Calculated properties

MnFe4Pt3Ni2 in #12, Co_Ni defect, 1 out of 6 by DFT-r2SCAN (remark: doubtful: the cells may differ in a second way, such as a distortion that only some of them made, so their differences needn't come from the stated change) => density of states within about 0.4 eV of the Fermi level 0.530 states/eV per atom, spin polarisation near the Fermi level -53.91 %, net spin moment of the cell 58.03 μB, largest spin moment on one atom 3.838 μB
Cs2KI3, thin (11-20)-oriented layer, approx. thickness: 10 Å, orientation: {110} (parent cubic basis), substitution: Rb for outermost Cs by DFT-r2SCAN => ionization energy 5.54 eV
Ta7VC8 in P-1 by DFT-HSE06 => density of states within about 0.4 eV of the Fermi level 0.285 states/eV per atom
Zr6RhAl2 in #189, Ge_Al defect, 1 out of 6 by mBEEF => density of states within about 0.4 eV of the Fermi level 0.970 states/eV per atom